At the r2SCAN+rVV10 on rescaled rev-vdW-DF2 geometries level, hydrogen interstitial in the subsurface region of Ru(10$\bar{1}$1) (H areal density 1.5 nm⁻², energetically preferred site between 2.15 and 4.3 Å deep) (remark: the same calculation in rev-vdW-DF2 missed its lab check on pure metals) shows a relative energy (on-surface hydrogen taken as zero) of 0.99 eV. According to r2SCAN on HSE06 geometries, a Mg–C defect pair (Mg$_\text{Zr}$–C$_\text{O}$) in baddeleyite (ZrO$_2$) (charge +1, spin 1/2, on the O site with 3 Zr at a mean 2.09 Å, about C1 symmetry, nucleus: O with 4 Zr at 2.14 to 2.33 Å, 2.62 Å from the atom with the most spin) (remark: this charge is never the stable one) has a ¹⁷O quadrupole coupling constant of -0.91 MHz and a spin density integrated over the atom's Voronoi cell of 0.017 electrons. According to r2SCAN+rVV10 on r2SCAN geometries, interstitial Ir in amorphous SrTiO$_3$ (charge q = +3, E$_F$ − E$_{VBM}$ = E$_g$/2, mean of the per-cell minimum-energy sites) (remark: not checked against measurements; a learned potential made the glass) has a formation energy in the Ir-rich limit (bulk Ir reference) of 2.64 eV and a solution energy referenced to the isolated Ir atom of -4.94 eV. According to DFT-r2SCAN, an O atom (neighbours Zn at 1.97 Å (which has 4 O), Zn at 1.99 Å (4 O), In at 2.16 Å (4 O), Zn at 2.24 Å (4 O); 4.4 Å from the defect) at an O vacancy holding one H (charge 0; as H on metal; the missing O was bonded to 1 In and 2 Ga; nearest metals Ga at 1.7 Å, Ga at 1.7 Å, Zn at 2.9 Å, In at 3.4 Å and Zn at 3.5 Å) in a-InGaZnO$_4$ cooled at a rate of 270 × 10¹² K/s (remark: not checked against measurements; a learned potential made the glass; this form is never the stable one in HSE06) has a ¹⁷O a$_{iso}$ of -70.0 MHz, a smallest-magnitude ¹⁷O A-tensor principal component of -52.0 MHz, an intermediate-magnitude principal value of the ¹⁷O hyperfine tensor of -52.0 MHz and a ¹⁷O hyperfine coupling A$_{zz}$ (largest-magnitude principal value) of -106 MHz. At the DFT-r2SCAN level, a Sb–Pt defect pair (Sb$_\text{Si}$–Pt$_\text{Si}$) in diamond cubic Si (Fd$\bar{3}$m) (net charge -1 e) (remark: such values missed their lab check; the ground state's spin is unsure; one k-point can split like atoms by about 0.3 eV; the frozen core may make Si's shifts 10 to 20% too large) shows an initial-state chemical shift of the silicon 2p binding energy, referenced to the perfect lattice, for the atom with the higher value of 2 distinct kinds lying 4.0 Å from the centre of the defect of -0.17 eV, a mean initial-state Si 2p binding energy shift of 2 atoms at 4.1 Å from the defect centre, relative to the pristine crystal of -0.41 eV, an initial-state Si 2p BE shift vs. pristine bulk (one atom at 4.9 Å from the defect center, lower-valued of 2 distinct environments there) of -0.56 eV and a silicon 2p initial-state chemical shift in binding energy, referenced to the perfect lattice and averaged over the 2 atoms in the higher-valued of 2 distinct sets lying 4.9 Å from the centre of the defect of -0.46 eV. At the RPBE on r2SCAN+rVV10 geometries level, a shorted capacitor of wurtzite Zn0.67Mg0.33O (0001) between Al-ended CoAl(001) electrodes (8 cation planes thick, ordered alloy with zigzag chains of the rarer cation, CsCl-type CoAl strained to fit the film, single domain) (remark: the same calculation in HSE06 missed its lab check; an interface reacted; sensitive to the k-mesh; carriers spilled into the film in r2SCAN+rVV10, so barriers and fields reflect a pinned band edge, not the interface) shows a Φ$_n$ (P pointing away from the interface) of -0.42 eV, a φ$_{Bn}$ at the interface where P points from the film into the electrode of -0.62 eV, a hole injection barrier at the electrode from which the polarization points away of 2.25 eV and a hole Schottky barrier height with polarization pointing toward the interface of 2.46 eV. At the DFT-r2SCAN level, interstitial Cr in ordered AlSb$_{0.125}$As$_{0.875}$ (F$\bar{4}$3m) (chemically ordered alloy) shows a Q$_{Bader}$(Cr), q = +2 of 0.83 e and a Q$_{Bader}$(Cr), q = +1 of 0.67 e. According to ωB97M-V/C-PCM//B3LYP-D4, the aqueous cleavage of the Si-N bond of Si(OH)3-NH2 (a cluster model of silicon nitride) by HF2⁻ (1 further explicit water, etchant at 1 mol/L, associative path) (remark: this method missed its lab check; the change with temperature is unreliable; with so few waters the barrier may be far off; ωB97M-V's Si-N barriers are far below those from measured etch rates) has a log10 k (Eyring, per bond, k in s⁻¹, 80 °C, 1 M etchant) of 3.5. According to HSE06 ΔSCF on r2SCAN+rVV10 geometries, an Al atom (in AlCl2; bonded to 2 Cl, and to 2 O of the surface) of reacted AlCl3 (split into AlCl2 (on O and Zn) and Cl (on Zn)) on hydroxylated wurtzite ZnO(0001), with 5.6 bridging OH per nm² (coverage 0.92 per nm²) (remark: not checked against measurements; the slab has an unscreened polarization field; other products may be lower) has an Al 2p3/2 CLS relative to Al coordinated to 3 Cl in an isolated AlCl$_3$ molecule of -4.78 eV. According to optB88-vdW//rev-vdW-DF2, the elementary step SiHCl$_3$* → SiHCl$_2$* + Cl* on C54-phase TiSi$_2$(111) (Si termination) with Cl pre-adsorbed at 10.3 per nm² (lateral cell area: 1.36 nm²) (remark: the same calculation in rev-vdW-DF2 missed its lab check on clean surfaces' barriers; the layer has a lower arrangement that the search missed; the surface itself rearranges; counts from the reactant's rearranged layer; the top may be too high, as its layer is in a higher form than the reactant's; may include a further rebuilding of the surface; the clean surface's value is doubtful) has a ΔΔE_TS (covered − clean, each vs. gas phase) of 1.52 eV. At the r2SCAN+rVV10 level, the etch step (*N)SiF3 + H(g) → *N• + SiHF3(g) (H• breaking the last Si-N back bond, from the Si side; once the site has reacted with 2 HF) on β-Si$_3$N$_4$(0001) with NH$_2$ and NH coverages of 6.0 and 6.0 nm⁻² (1.50 nm² slab model) (remark: the saddle covers only a later part of the step) shows a theoretical E$_{gap}$ (thin slab, incl. surface states, TS) of 0.53 eV. At the harmonic transition-state theory on optB88-vdW//rev-vdW-DF2 level, dissociation of adsorbed Si$_2$H$_6$ into 2 adsorbed SiH$_3$ on the Si-terminated CoSi$_2$(111) surface precovered with 9.9 Cl per nm² (lateral cell area: 1.12 nm²) (remark: the same calculation in rev-vdW-DF2 missed its lab check on clean surfaces' barriers; the surface itself rearranges; the layer has a lower arrangement that the search missed; the layer rearranges into a higher form than its reference, and a lower one may exist; may include a further rebuilding of the surface; no saddle, and the path may rise further) shows a lg(k$_{fwd}$/s⁻¹) at 200 °C of -30.9, a lg(k$_{fwd}$/s⁻¹) at 300 °C of -23.2 and a lg(k$_{fwd}$/s⁻¹) at 400 °C of -17.7. According to DFT-PBEsol, the band of the umbrella of CH3 bonded to C (4 modes per cell) at the reacting site after the step SiH3(NiPr2) → SiH3* + NiPr2* on Mo(110) with no preadsorbed species (A$_{cell}$ = 1.1 nm²) (remark: such values missed their lab check in r2SCAN+rVV10; the product may have lower forms) has a harmonic vibrational frequency (intensity-weighted average) of 1327 cm-1. According to ωB97M-V//ωB97X-D3(BJ), the gas-phase reaction SnCl$_3$F + HF → SnCl$_2$F$_2$ + HCl has an Eckart tunnelling correction κ for the highest-energy TS at 100 °C of 1.2, an Eckart tunnelling correction κ for the highest-energy TS at 200 °C of 1.1, an Eckart tunnelling correction κ for the highest-energy TS at 300 °C of 1.1 and an Eckart tunnelling correction κ for the highest-energy TS at 400 °C of 1.1. At the r2SCAN with HSE06 band edges level, substitutional Ta on the Al site in MgAl$_2$O$_4$ spinel (Fd$\bar{3}$m) (chemical potentials referenced to the elemental phases) (remark: not checked against measurements) shows an energy of defect formation with the Fermi level at the gap centre of 2.44 eV and a favoured charge state with the Fermi energy at the middle of the band gap of 2 e. At the DFT-PBEsol level, interfacial diffusion of B at the Cu(111)/TaN(0001) coincidence interface with Ta-terminated WC-type TaN (4:3 surface unit cells, twist angle 30°, in-plane strain in TaN of -0.6% and -0.6%) (remark: the same calculation in r2SCAN missed its lab check; an idealized interface; may depend on the cell's width) shows an E$_a$ along [$\bar{1}$01], with any defect formation energy included of 0.44 eV, an E$_a$ along [1$\bar{2}$1], with any defect formation energy included of 0.44 eV, an activation energy in the easiest direction minus the bulk value of -0.54 eV and a segregation-corrected activation energy difference, Q$_{gb}$ + E$_{seg}$ − Q$_{bulk}$ (easiest direction) of -1.95 eV. According to ωB97M-V/SMD//B3LYP-D4, aqueous-phase Si–C scission by H$_3$PO$_4$ in the Si(OH)F$_2$-CH$_2$SiH$_3$ cluster model of SiC or SiCO (3 additional explicit water molecules, 1 M etchant, associative mechanism) (remark: this method missed its lab check) has a gas-phase electronic contribution to the activation free energy at 25 °C of 23.1 kJ/mol, a continuum solvation correction ΔΔG_solv to the free-energy barrier at 25 °C of 73.1 kJ/mol, a ZPE part of the Gibbs barrier (25 °C) of 4.4 kJ/mol, a thermal enthalpy component of the free energy barrier at 25 °C of -6.2 kJ/mol and a −TΔ‡S (25 °C) of 69.7 kJ/mol. According to PBEsol on HSE06 geometries, a Ta–Mg defect pair (Ta$_\text{Hf}$–Mg$_\text{Hf}$) in monoclinic HfO$_2$ (charge -2, spin 1/2, about C1 symmetry, nucleus: O with 1 Ta at 1.98 Å, 1 Hf at 2.00 Å and 1 Mg at 2.04 Å, 1.98 Å from the atom with the most spin) has an isotropic hyperfine parameter a for ¹⁷O of 1.97 MHz, an anisotropic ¹⁷O hyperfine coupling constant b (A∥ = a + 2b) of -1.43 MHz, a ¹⁷O quadrupole coupling constant of 1.25 MHz and a spin density integrated over the atom's Voronoi cell of 0.013 electrons. At the r2SCAN+rVV10 with PBEsol's Born charges and ε∞ level, perovskite-type SrHfO$_3$ in which indium replaces 1 of the hafnium atoms and fluorine replaces 1 of the oxygen atoms in 8 formula units (minimum-energy configuration among those sampled, fully optimized, P1 symmetry, a ≤ b ≤ c in pseudocubic notation, monodomain, clamped-cell response at 0 K) (remark: not checked against measurements) shows an ε$_r$ along c between E = −1 and +1 MV/cm of 26.2, an electric polarisation induced by a 1 MV/cm field in the less polarisable sense of the c axis of 2.23 μC cm⁻², a dielectric energy density at 1 MV/cm along the stiffer of the ±c directions of 1.10 J/cm³, a field-induced polarization at 1 MV/cm along c (softer field polarity) of 2.24 μC cm⁻² and an ESD at 1 MV/cm (along c, softer polarity) of 1.11 J/cm³. At the HSE06 (partly with r2SCAN force constants) + T-matrix and Boltzmann transport level, substitutional Au on the Si site in zinc-blende Ge$_{0.5}$Si$_{0.5}$ (ordered approximant, net defect charge +1 e, 1×10²⁶ defects/m³, e-ph scattering omitted) (remark: the same calculation in r2SCAN missed its lab check on dopants that give free carriers; rough, as its electronic state depends on the k-points; the real, disordered material conducts heat much less well; rough, as an atom is too loosely held to be harmonic; the force constants are rough) shows a κ$_{lat}$(200 K) of 18.5 W/(m·K), a κ$_{lat}$(400 K) of 15.8 W/(m·K) and a κ$_{lat}$(600 K) of 13.7 W/(m·K). According to HISS + transition-state theory with a kT/h prefactor, an O-vacancy defect close to the Al$_2$O$_3$ (amorphous)/ZnO(11$\bar{2}$0) heterointerface (5.5 Å into the ZnO from interface 1, total charge 0, reaction: the O vacancy + H2 → 2 H on its cations) (remark: one path at one site in one model; not checked against measurements) has a common logarithm of the forward rate coefficient in s⁻¹, with zero-point correction, at 125 °C of 7.9, a common logarithm of the forward rate coefficient in s⁻¹, with zero-point correction, at 400 °C of 10.2, a log10(k$_{reverse}$ [s⁻¹]) at 125 °C, incl. ZPE of -9.7 and a log10(k$_{reverse}$ [s⁻¹]) at 400 °C, incl. ZPE of -0.2. According to LAK on r2SCAN geometries, an O atom (bonded to 2 In and 2 Ga; 3.91 Å from the defect) at an O vacancy with one H 2.1 Å away (charge -1; as H on metal; the missing O was bonded to 1 In, 1 Ga and 1 Zn; the metals nearest to the vacant site are Zn at 1.5 Å, Ga at 1.6 Å, In at 2.4 Å, Ga at 3.1 Å and Zn at 3.3 Å) in amorphous In-Ga-Zn oxide (In:Ga:Zn = 1:3:2) (remark: such values missed their lab check; a learned potential made the glass; the structure isn't a minimum in HSE06; metals trap two of the electrons, and in HSE06 such forms are almost never as stable as charge +1) has an electric quadrupole coupling constant C_Q of the O-17 nucleus of 3.50 MHz. According to DFT-r2SCAN, an O atom (bonded to 2 In and 1 Ga; 2.73 Å from the defect) at two interstitial H from a split H2 (charge 0; as one H on metal and a hydroxyl; the metals nearest to either H are In at 1.9 Å, In at 2.4 Å, Ga at 2.4 Å, In at 2.5 Å and In at 2.9 Å) in amorphous In-Ga oxide (In:Ga = 3:1) (remark: such values missed their lab check; a learned potential made the glass) has an electric quadrupole coupling constant C_Q of the O-17 nucleus of 4.71 MHz and an electric field gradient asymmetry parameter of 0.61. According to PBE0-D3(BJ)//ωB97X-D3(BJ), the product complex (PC) for the ligand exchange Nb(CH$_3$)$_2$Cl$_3$(g) + Al(CH$_3$)$_3$(g) → Nb(CH$_3$)$_3$Cl$_2$(g) + Al(CH$_3$)$_2$Cl(g) (multiplicity: singlet) (remark: not checked against measurements) has an enthalpy relative to the separated reactants at 298 K of -78.4 kJ/mol. At the r2SCAN+rVV10 level, the reaction As-Se + HF → As-F + H-Se of one molecule with one As-Se bond in amorphous As2Se3 (at one 2.4 Å bond picked as typical, with the attacked As bonded to 3 Se, and the leaving Se to 2 As at an angle of 100° to the bond) (remark: not checked against measurements; a learned potential made the glass) shows a reactant complex energy with respect to the isolated molecule and the empty glass of -0.40 eV. At the rev-vdW-DF2 level, CH$_2$C(C)CH* splitting into CH$_2$CC* and CH* on the (110) facet of D0₂₃-ZrAl$_3$, Al-terminated (remark: this method missed its lab check) shows an activation barrier relative to the adsorbed reactant of 1.57 eV. According to r2SCAN molecular dynamics, the recoil ejection of F from the surface of fluorinated bixbyite In$_2$O$_3$(111) (3.4 bridging F nm⁻²) (T = 0 K, cell area A = 1.78 nm², E$_{recoil}$ = 6.236 eV, outward and ⊥ surface, F bound to 3 substrate In atoms, height −0.32 Å relative to the topmost atom, single trajectory) has a magnetisation integrated within the F's atomic spheres at t = 6.89 fs of 0.00 μB, a magnetisation integrated within the F's atomic spheres at t = 14.51 fs of 0.00 μB, a magnetisation integrated within the F's atomic spheres at t = 21.87 fs of 0.00 μB, a magnetisation integrated within the F's atomic spheres at t = 32.48 fs of 0.00 μB, a magnetisation integrated within the F's atomic spheres at t = 45.39 fs of 0.39 μB and a magnetisation integrated within the F's atomic spheres at t = 57.8 fs of 0.44 μB. According to r2SCAN+rVV10, the band of the antisymmetric C-H stretch of CH3 bonded to Si (4 modes per cell) at the reacting site after the step O-H* + SiMe3(OMe) → O-SiMe2(OMe)* + CH4 on SiO$_2$ (amorphous, surface OH: 4.1 nm⁻²) (A$_{cell}$ = 1.5 nm²) (remark: such values missed their lab check in r2SCAN+rVV10; one small patch, and a learned potential made the glass; the product may have lower forms) has a harmonic vibrational frequency (intensity-weighted average) of 3110 cm-1, an anharmonic wavenumber estimated from a Morse potential of 2984 cm-1 and a harmonic frequency of the deuterated isotopologue (D replacing H) of 2300 cm-1. At the ωB97M-V/SMD//B3LYP-D4 with no outer waters level, [CrBr(H$_2$O)$_5$]²⁺(aq) (octahedrally coordinated, quartet spin state) shows a Wiberg index for the chromium–bromine bond of 0.67, a min. Cr–O(aqua) Wiberg bond order (WBO) of 0.29 and a greatest Cr–O$_w$ Wiberg index among the water ligands of 0.35. At the HSE06 on r2SCAN+rVV10 geometries level, SnS-type Janus monolayer PbGeS$_2$ having Ge–S atoms on the top face and Pb–S atoms on the bottom face (coherent switching, fixed cell) (remark: not checked against measurements; not at this method's own saddle) shows a polarization switching barrier of 207.79 meV per 4-atom cell. According to HSE06 band edges on the r2SCAN+rVV10 line-up, a zero-bias junction of FE Hf$_{0.5}$Zr$_{0.5}$O$_2$(001) (Pca2_1) with O-terminated IrO$_2$(100) on both sides (8 cation planes thick, ordered alloy, rutile IrO2 strained to fit the film, abrupt single-domain model, polarization counted from cubic fluorite, with 1/2 O removed and 1/2 F added for each outermost cation at its top interface, polarized toward the top interface) (remark: this method missed its lab check; an electrode reconstructed; the film became distorted at an interface) has a Φ$_n$ (P pointing away from the interface) of 4.10 eV, a φ$_{Bn}$ at the interface where P points from the film into the electrode of 2.34 eV, a hole injection barrier at the electrode from which the polarization points away of 1.66 eV and a hole Schottky barrier height with polarization pointing toward the interface of 3.42 eV. According to harmonic transition-state theory on r2SCAN+rVV10//rev-vdW-DF2, bond cleavage in Ta(CH$_3$)$_2$* yielding Ta(CH$_2$)(CH$_3$)* + H* on ε-TaN(10$\bar{1}$1) terminated by N atoms (remark: the same calculation in rev-vdW-DF2 missed its lab check on barriers) has a lg(k$_{fwd}$/s⁻¹) at 200 °C of 9.4, a lg(k$_{fwd}$/s⁻¹) at 300 °C of 10.1, a lg(k$_{fwd}$/s⁻¹) at 400 °C of 10.5 and a log10 of the reverse rate coefficient in s⁻¹ per surface site at 300 °C, for unit coverages of the reacting species of 3.8.